Calculated properties

According to HSE, melt-quenched amorphous SiTeSe (atomic ratio Si:Te:Se = 17:25.7:57.3) (remark: a learned potential made the glass) has a calculated gap without tail states of 1.911 eV.